Hf4C3N(0001) surface in R-3m, terminated by half a layer of N, with Hf beneath
functional: r2SCAN
outward shift δz of outer N atoms with respect to mid-slab: -0.34 Å